Calculated properties

| Formula | Symmetry | Case | Theory | Remark | Result |
|---|---|---|---|---|---|
| Al4 As2 P1 Sb1 | I4̄, #82 | - | PET-OMat-S (machine-learned potential) | - | formation energy -0.4 eV per atom |
| In1 N4 Sc1 Y2 | C2/m, #12 | V_{Y}⁰ (site 1 of 2), 32-atom cell | PBEsol | doubtful: the moment doesn't fit the electron count, so bands are partly filled on this k-mesh | net spin moment of the cell 2.221 μB; largest spin moment on one atom 0.260 μB |
| tetragonal SrTiO₃ | - | As_{Ti}, 1 in 8 | AM05 | doubtful: it includes the strain energy of another functional's geometry | substitution energy 7.5 eV |
| Ba2 Sn1 Zn1 (110) surface | Fm3̄m, #225 | 11.6 Å film | HSE06 | - | electron affinity 2.4 eV |